Calculated properties

[LAK on r2SCAN geometries] amorphous InGaZnO4, O atom (bonded to 2 Ga and 1 Zn; 3.92 Å from the defect) at interstitial H (charge -1; as a hydroxyl; nearest metals Zn at 2.4 Å, Ga at 2.5 Å, Ga at 2.7 Å, Zn at 2.9 Å and Zn at 2.9 Å) (remark: such values missed their lab check; a learned potential made the glass; it may ionize in a larger cell; metals trap two of the electrons, and in HSE06 such forms are almost never as stable as charge +1): ¹⁷O C_Q = 4.20 MHz